{"compound": "monoclinic C6H18N4O4", "space_group": "#14", "method": "HSE06 hybrid DFT", "computed bandgap energy [eV]": 7.02}
{"compound": "hexagonal MgIn2P2", "space_group": "#194", "method": "r2SCAN meta-GGA", "computed bandgap energy [eV]": 0.00}